{"compound": "zinc blende boron phosphide", "space_group": "F-43m, cubic", "system": "substitutional indium impurity at the boron site (In_B), in the growth that favours it most, with chemical potentials relative to the elements of -0.05 eV for In and -0.26 eV for B", "method": "r2SCAN with HSE06 band edges", "remark": "not converged with the cell's size; not checked against measurements", "defect formation energy of the 0 charge state for EF at the valence band edge [eV]": 4.42, "defect formation energy at mid-gap [eV]": 4.42}
{"compound": "rutile GeO2", "space_group": "P42/mnm", "system": "P on Ge's site, with chemical potentials relative to the elements of 0 eV for P and 0 eV for Ge", "method": "r2SCAN with HSE06 band edges", "remark": "not checked against measurements", "defect formation energy of the +1 charge state for EF at the valence band edge [eV]": -2.21, "defect formation energy at mid-gap [eV]": -0.33}
{"compound": "magnesium oxide (MgO)", "system": "potassium at an interstitial site (K_i), in the growth that favours it most, with chemical potentials relative to the elements of 0 eV for K", "method": "r2SCAN with HSE06 band edges + a hydrogenic model with r2SCAN's band mass", "remark": "a lower state may be missing; not checked against measurements", "defect formation energy of the 0 charge state for EF at the valence band edge [eV]": 12.92}
{"compound": "cubic yttria", "system": "fluorine at an interstitial site (F_i), with the pure elements as reservoirs", "method": "HSE", "remark": "a lower state may be missing; the guest may have taken a host atom's site; not checked against measurements", "defect formation energy of the +1 charge state for EF at the valence band edge [eV]": -3.04}
{"compound": "3C-silicon carbide", "space_group": "F-43m, cubic", "system": "substitutional palladium impurity at the carbon site (Pd_C), in the growth that favours it most, with chemical potentials relative to the elements of -1.02 eV for Pd and -0.59 eV for C", "method": "r2SCAN with HSE06 band edges", "remark": "not converged with the cell's size; the defect may not keep this charge in a larger cell; not checked against measurements", "defect formation energy of the -1 charge state for EF at the valence band edge [eV]": 8.69}
{"compound": "zircon-type ZrSiO4", "system": "substitutional gold impurity at the silicon site (Au_Si), with the pure elements as reservoirs", "method": "HSE", "remark": "not checked against measurements", "defect formation energy of the -3 charge state for EF at the valence band edge [eV]": 22.64}
{"compound": "YAG (Y3Al5O12)", "space_group": "Ia-3d", "system": "interstitial Ti, in the growth that favours it most, with chemical potentials relative to the elements of -0.41 eV for Ti", "method": "r2SCAN with HSE06 band edges", "remark": "a lower state may be missing; not checked against measurements", "defect formation energy of the +2 charge state for EF at the valence band edge [eV]": -3.69, "defect formation energy of the +1 charge state for EF at the valence band edge [eV]": 1.62, "defect formation energy of the 0 charge state for EF at the valence band edge [eV]": 7.19}
{"compound": "alpha-silicon nitride", "system": "substitutional magnesium impurity at the silicon site (Mg_Si), on the 6c site with 4 N neighbours at a mean 1.73 Å, in the growth that favours it most, with chemical potentials relative to the elements of -1.8 eV for Mg and -1.6 eV for Si", "method": "r2SCAN with HSE06 band edges", "remark": "not checked against measurements", "defect formation energy of the -2 charge state for EF at the valence band edge [eV]": 8.11, "defect formation energy at mid-gap [eV]": 1.98}
{"compound": "C", "space_group": "Fd-3m", "system": "Be on C's site, in the growth that favours it most, with chemical potentials relative to the elements of -0.48 eV for Be and 0.12 eV for C", "method": "r2SCAN with HSE06 band edges", "remark": "an unsure finite-size correction; not checked against measurements", "defect formation energy of the -2 charge state for EF at the valence band edge [eV]": 9.58, "defect formation energy at mid-gap [eV]": 4.29}
{"compound": "beta-Ga2O3", "space_group": "C2/m", "system": "Mn on Ga's site, on the 4i site with 6 O neighbours at a mean 2.00 Å, in the growth that favours it most, with chemical potentials relative to the elements of -2.46 eV for Mn and -2.34 eV for Ga", "method": "r2SCAN with HSE06 band edges", "remark": "not checked against measurements", "defect formation energy of the +1 charge state for EF at the valence band edge [eV]": -2.39, "defect formation energy of the 0 charge state for EF at the valence band edge [eV]": 0.30, "defect formation energy of the -1 charge state for EF at the valence band edge [eV]": 3.99, "defect formation energy at mid-gap [eV]": -0.29}
{"compound": "ordered Ge0.25Si0.75", "space_group": "P-4m2, tetragonal", "system": "substitutional carbon impurity at the silicon site (C_Si), an ordered alloy, on the 1c site with 4 Si neighbours at a mean 2.36 Å, in the growth that favours it most, with chemical potentials relative to the elements of -0.59 eV for C and 0 eV for Si", "method": "r2SCAN with HSE06 band edges", "remark": "the defect may not keep this charge in a larger cell; not checked against measurements", "defect formation energy of the -1 charge state for EF at the valence band edge [eV]": 3.70}
{"compound": "ordered Hf0.5Zr0.5O2", "space_group": "P21, monoclinic", "system": "arsenic at an interstitial site (As_i), an ordered alloy, with the pure elements as reservoirs", "method": "HSE", "remark": "a lower state may be missing; the guest may have taken a host atom's site; not checked against measurements", "defect formation energy of the -3 charge state for EF at the valence band edge [eV]": 18.69}
{"compound": "disilicon dinitride oxide (Si2ON2)", "space_group": "Cmc21, orthorhombic", "system": "argon at an interstitial site (Ar_i), in the growth that favours it most, with chemical potentials relative to the elements of 0 eV for Ar", "method": "r2SCAN with HSE06 band edges", "remark": "a lower state may be missing; not checked against measurements", "defect formation energy of the 0 charge state for EF at the valence band edge [eV]": 2.44, "defect formation energy at mid-gap [eV]": 2.44}
{"compound": "wurtzite beryllium oxide", "system": "substitutional carbon impurity at the oxygen site (C_O), in the growth that favours it most, with chemical potentials relative to the elements of 0 eV for C and -5.53 eV for O", "method": "r2SCAN with HSE06 band edges", "remark": "an unsure finite-size correction; not checked against measurements", "defect formation energy of the +6 charge state for EF at the valence band edge [eV]": -4.83, "defect formation energy of the +4 charge state for EF at the valence band edge [eV]": -3.43, "defect formation energy of the +3 charge state for EF at the valence band edge [eV]": -1.77}
{"compound": "ordered In0.125Al0.875N", "space_group": "Cm, monoclinic", "system": "substitutional zinc impurity at the aluminum site (Zn_Al), an ordered alloy, on the 4b site with 4 N neighbours at a mean 1.90 Å, with chemical potentials relative to the elements of -0.03 eV for Zn and -3.06 eV for Al", "method": "r2SCAN with HSE06 band edges", "remark": "the defect may not keep this charge in a larger cell; not checked against measurements", "defect formation energy of the +1 charge state for EF at the valence band edge [eV]": 2.37}
{"compound": "indium antimonide (InSb)", "system": "substitutional zirconium impurity at the indium site (Zr_In), in the growth that favours it most, with chemical potentials relative to the elements of -1.38 eV for Zr and -0.1 eV for In", "method": "r2SCAN+rVV10 with HSE06 band edges", "remark": "an unsure finite-size correction; not checked against measurements", "defect formation energy of the +1 charge state for EF at the valence band edge [eV]": 1.50, "defect formation energy at mid-gap [eV]": 1.68}
{"compound": "wurtzite cadmium selenide", "system": "substitutional chlorine impurity at the selenium site (Cl_Se), in the growth that favours it most, with chemical potentials relative to the elements of -2.14 eV for Cl and -1.45 eV for Se", "method": "r2SCAN+rVV10 with HSE06 band edges", "remark": "not checked against measurements", "defect formation energy of the +1 charge state for EF at the valence band edge [eV]": -0.95, "defect formation energy at mid-gap [eV]": -0.16}
{"compound": "hexagonal La2O3", "space_group": "P-3m1", "system": "interstitial Si, in the growth that favours it most, with chemical potentials relative to the elements of -0.27 eV for Si", "method": "r2SCAN with HSE06 band edges", "remark": "a lower state may be missing; an unsure finite-size correction; not checked against measurements", "defect formation energy of the +4 charge state for EF at the valence band edge [eV]": -10.09, "defect formation energy at mid-gap [eV]": 0.48}
{"compound": "ferroelectric orthorhombic zirconium dioxide", "system": "arsenic at an interstitial site (As_i), in the growth that favours it most, with chemical potentials relative to the elements of 0 eV for As", "method": "r2SCAN with HSE06 band edges", "remark": "a lower state may be missing; not checked against measurements", "defect formation energy of the -2 charge state for EF at the valence band edge [eV]": 14.64, "defect formation energy at mid-gap [eV]": 5.69}
{"compound": "inverse spinel zinc orthostannate", "space_group": "P4122, tetragonal", "system": "substitutional germanium impurity at the zinc site (Ge_Zn), on the 4a site with 6 O neighbours at a mean 2.13 Å, in the growth that favours it most, with chemical potentials relative to the elements of -0.12 eV for Ge and -0.48 eV for Zn", "method": "r2SCAN with HSE06 band edges + a hydrogenic model with r2SCAN's band mass", "remark": "a lower state may be missing; not checked against measurements", "defect formation energy of the +1 charge state for EF at the valence band edge [eV]": -1.89, "defect formation energy of the 0 charge state for EF at the valence band edge [eV]": 1.35}
{"compound": "ferroelectric lithium niobate", "space_group": "R3c, rhombohedral", "system": "substitutional zinc impurity at the niobium site (Zn_Nb), in the growth that favours it most, with chemical potentials relative to the elements of -2.19 eV for Zn and -7.72 eV for Nb", "method": "r2SCAN with HSE06 band edges", "remark": "the defect may not keep this charge in a larger cell; not checked against measurements", "defect formation energy of the -5 charge state for EF at the valence band edge [eV]": 20.00}
{"compound": "h-BN", "space_group": "P63/mmc", "system": "Rh on B's site, in the growth that favours it most, with chemical potentials relative to the elements of 0 eV for Rh and -1.77 eV for B", "method": "r2SCAN+rVV10 with HSE06 band edges", "remark": "not converged with the cell's size; an unsure finite-size correction; not checked against measurements", "defect formation energy of the +2 charge state for EF at the valence band edge [eV]": 4.28, "defect formation energy of the -3 charge state for EF at the valence band edge [eV]": 19.56}
{"compound": "α-tin monoxide", "space_group": "P4/nmm, tetragonal", "system": "chlorine at an interstitial site (Cl_i), in the growth that favours it most, with chemical potentials relative to the elements of -1.82 eV for Cl", "method": "r2SCAN+rVV10 with HSE06 band edges", "remark": "an unsure finite-size correction; a lower state may be missing; not converged with the cell's size; not checked against measurements", "defect formation energy of the +1 charge state for EF at the valence band edge [eV]": 1.84, "defect formation energy at mid-gap [eV]": 1.98}
{"compound": "c-boron arsenide", "system": "substitutional antimony impurity at the boron site (Sb_B), in the growth that favours it most, with chemical potentials relative to the elements of 0 eV for Sb and -0.24 eV for B", "method": "r2SCAN with HSE06 band edges", "remark": "not converged with the cell's size; an unsure finite-size correction; not checked against measurements", "defect formation energy of the +2 charge state for EF at the valence band edge [eV]": 3.43, "defect formation energy at mid-gap [eV]": 5.25}
{"compound": "tungstenite (tungsten disulfide)", "space_group": "P63/mmc, hexagonal", "system": "substitutional indium impurity at the tungsten site (In_W), in the growth that favours it most, with chemical potentials relative to the elements of -1.93 eV for In and -2.74 eV for W", "method": "r2SCAN+rVV10 with HSE06 band edges", "remark": "not checked against measurements", "defect formation energy of the +1 charge state for EF at the valence band edge [eV]": 4.44, "defect formation energy of the 0 charge state for EF at the valence band edge [eV]": 4.19, "defect formation energy of the -1 charge state for EF at the valence band edge [eV]": 4.64, "defect formation energy of the -2 charge state for EF at the valence band edge [eV]": 5.77, "defect formation energy of the -3 charge state for EF at the valence band edge [eV]": 7.49, "defect formation energy at mid-gap [eV]": 3.85}
{"compound": "tantalum(V) nitride (Ta3N5)", "space_group": "Cmcm, orthorhombic", "system": "cobalt at an interstitial site (Co_i), in the growth that favours it most, with chemical potentials relative to the elements of 0 eV for Co", "method": "r2SCAN with HSE06 band edges", "remark": "a lower state may be missing; not checked against measurements", "defect formation energy of the +4 charge state for EF at the valence band edge [eV]": -2.60, "defect formation energy of the +3 charge state for EF at the valence band edge [eV]": -2.42, "defect formation energy of the +2 charge state for EF at the valence band edge [eV]": -2.00, "defect formation energy of the +1 charge state for EF at the valence band edge [eV]": -0.91, "defect formation energy of the 0 charge state for EF at the valence band edge [eV]": 1.25, "defect formation energy of the -1 charge state for EF at the valence band edge [eV]": 3.75}
{"compound": "gallium nitride (GaN)", "system": "cobalt at an interstitial site (Co_i), in the growth that favours it most, with chemical potentials relative to the elements of -0.12 eV for Co", "method": "r2SCAN with HSE06 band edges", "remark": "a lower state may be missing; an unsure finite-size correction; not checked against measurements", "defect formation energy of the +3 charge state for EF at the valence band edge [eV]": 1.75}
{"compound": "ferroelectric lithium tantalate", "space_group": "R3c, rhombohedral", "system": "magnesium at an interstitial site (Mg_i), in the growth that favours it most, with chemical potentials relative to the elements of -1.58 eV for Mg", "method": "r2SCAN with HSE06 band edges", "remark": "a lower state may be missing; the guest may have taken a host atom's site; not checked against measurements", "defect formation energy of the +2 charge state for EF at the valence band edge [eV]": -7.70, "defect formation energy at mid-gap [eV]": -2.27}
{"compound": "tungsten(VI) oxide (WO3)", "space_group": "P21/c, monoclinic", "system": "substitutional hafnium impurity at the tungsten site (Hf_W), in the growth that favours it most, with chemical potentials relative to the elements of -9.21 eV for Hf and -5.96 eV for W", "method": "r2SCAN with HSE06 band edges", "remark": "not checked against measurements", "defect formation energy of the +2 charge state for EF at the valence band edge [eV]": 1.69, "defect formation energy of the +1 charge state for EF at the valence band edge [eV]": 2.40, "defect formation energy of the -1 charge state for EF at the valence band edge [eV]": 4.85, "defect formation energy of the -2 charge state for EF at the valence band edge [eV]": 5.87, "defect formation energy at mid-gap [eV]": 2.76}
{"compound": "copper(I) oxide (Cu2O)", "space_group": "Pn-3m, cubic", "system": "ruthenium at an interstitial site (Ru_i), in the growth that favours it most, with chemical potentials relative to the elements of -0.45 eV for Ru", "method": "r2SCAN with HSE06 band edges", "remark": "a lower state may be missing; the guest may have taken a host atom's site; not checked against measurements", "defect formation energy of the +1 charge state for EF at the valence band edge [eV]": 2.94, "defect formation energy of the 0 charge state for EF at the valence band edge [eV]": 4.10, "defect formation energy at mid-gap [eV]": 3.96}
{"compound": "gallium phosphide (GaP)", "system": "substitutional tungsten impurity at the gallium site (W_Ga), in the growth that favours it most, with chemical potentials relative to the elements of -0.43 eV for W and -0.64 eV for Ga", "method": "r2SCAN with HSE06 band edges", "remark": "not checked against measurements", "defect formation energy of the +3 charge state for EF at the valence band edge [eV]": 2.55, "defect formation energy of the +2 charge state for EF at the valence band edge [eV]": 2.01, "defect formation energy of the +1 charge state for EF at the valence band edge [eV]": 1.78, "defect formation energy of the 0 charge state for EF at the valence band edge [eV]": 2.82, "defect formation energy of the -1 charge state for EF at the valence band edge [eV]": 4.27, "defect formation energy of the -2 charge state for EF at the valence band edge [eV]": 6.70}
{"compound": "indium arsenide (InAs)", "system": "substitutional boron impurity at the arsenic site (B_As), in the growth that favours it most, with chemical potentials relative to the elements of -0.12 eV for B and -0.72 eV for As", "method": "r2SCAN+rVV10 with HSE06 band edges", "remark": "not checked against measurements", "defect formation energy of the 0 charge state for EF at the valence band edge [eV]": 3.07, "defect formation energy of the -1 charge state for EF at the valence band edge [eV]": 3.17, "defect formation energy of the -2 charge state for EF at the valence band edge [eV]": 3.47, "defect formation energy at mid-gap [eV]": 2.96}